- C<sub>14</sub>H<sub>10</sub>Cl<sub>4</sub>FeO<sub>2</sub>S<sub>7</sub> (P-1): HSE06+D3(BJ) calculated band gap E<sub>g</sub> 0.67 eV